First-principles data

Within r²SCAN+U, AlV2O4 (Pmma) is found to have a theoretical density of 4.42 g cm⁻³, an energy above the convex hull of competing phases of 29 meV per atom and a total DOS at the Fermi energy of 0.13 per eV per atom. Within r²SCAN, SrCa3CdO5 (Immm) is found to have an energy above the convex hull of competing phases of 92 meV per atom.